Calculated properties

| formula | symmetry | system | theory | remark | result |
|---|---|---|---|---|---|
| MgS | F-43m | temperature: 300 | DFT-r2SCAN | - | κ_L,c(300 K) from DFT (r2SCAN) + phonon BTE 43.33 W/(m·K) |
| AuCdTb11Ge8Si3O42 | P-3m1, trigonal | - | DFT-r2SCAN | 4f levels left out | theoretical bandgap 1.32 eV |
| SnCu2Se2Br2 | R-3m, rhombohedral | - | DFT-r2SCAN | - | density ρ 5.35 g/cm^3; cohesive energy E_c 3.05 eV/atom |
| Pt2HfO6 | Pmn21 | - | DFT-r2SCAN | - | heat of formation -1.66 eV/atom |
| Ta2HgC | P63/mmc | - | DFT-r2SCAN | - | shear modulus of elasticity 101 GPa; E-modulus 258 GPa |
| SnGeSi4 | P-3m1 | - | DFT-r2SCAN | - | cell volume per atom 22.8 Å3/atom |
| Sc2BS | R-3m, rhombohedral | - | DFT-r2SCAN | - | compression modulus 108 GPa |
| Al3PtLi2O6 | R-3m, rhombohedral | - | r2SCAN, for the best-conducting or the mean polarisation | above a zero of ε1 at 1.86 eV that is too damped to count | lowest plasmon energy (best-conducting or mean polarization) 4.07 eV |
| Ba2C12HF | P-6m2, hexagonal | - | DFT-r2SCAN | - | r2SCAN square-wire resistivity ρ (w = 8 nm, T = 300 K, any SOC correction included) 13.9 μΩ·cm; electrical resistivity due to phonon scattering at 77 K in the Ziman approximation, using r2SCAN with any correction for spin-orbit interaction 1.41 μΩ·cm; ħω_p (r2SCAN, incl. any SOC correction) 4.42 eV; electrical resistivity anisotropy ratio (max/min) 137.91; electron-phonon resistivity at 300 K along the direction of highest conductivity 6.75 μΩ·cm |
| CaAs2O6 | P-31m | - | DD-r2SCANH with spin-orbit coupling | - | E_g^dir − E_g (DD-r2SCANH) 0.29 eV |
| GeW2O6 | Pbcn, orthorhombic | - | r2SCAN+U | - | cell volume per atom 10.7 Å3/atom |
| ramsdellite TiO2 | Pnma | - | DFT-HSE06 | - | magnetic moment per atom 0.00 Bohr magnetons per atom |
| BiIn2As2(11-20) | P-6m2, hexagonal | - | r2SCAN+rVV10 | - | E_vac − E_F 4.13 eV |
| PbCa3Se4(001) | I4/mmm, tetragonal | - | r2SCAN+rVV10 | - | surface energy 0.50 J m⁻² |
| GaAs5(100) | Pbam, orthorhombic | - | r2SCAN+rVV10 | - | surface energy 0.21 J m⁻² |
| Cu3Pd3Ba4 | R3m, rhombohedral | spin-orbit: if heavy | DFT-r2SCAN | - | r2SCAN square-wire resistivity ρ (w = 8 nm, T = 300 K, any SOC correction included) 28.7 μΩ·cm |